First-principles data

PET-OMat-S (machine-learned potential) predicts that a neutral Si_{Zn} center in Al2 O6 Si1 Zn1 [P-3m1] (40-atom cell, from the pure elements) (remark: doubtful: it includes the strain energy of another functional's geometry) has a defect formation energy of -0.10 eV.
MACE-MPA-0 (machine-learned potential) gives a neutral Cu_{i} center in lead chloride [Fm-3m] (24-atom cell, Cl-rich) a defect formation energy of 1.97 eV.
r²SCAN predicts that a neutral P_{In} center in ordered In0.5Ga0.5P [P3m1] (36-atom cell, from the pure elements) has a defect formation energy of 2.14 eV.
PET-OMat-S (machine-learned potential) predicts that a neutral Vac_{Te} center (site 4 of 5) in GST [Cm] (36-atom cell, from the pure elements) has a defect formation energy of 1.27 eV.